DFT results

With PBE, we obtain for the (100) face of tetragonal MnKP (space group P4/nmm, no. 129) (3.8 Å slab) (remark: not the ground state) an average distance from each atom to its closest neighbor of 2.549 Å, a z$_{max}$ − z$_{min}$ of the slab's atomic positions of 2.917 Å and a minimum interatomic distance of 2.235 Å.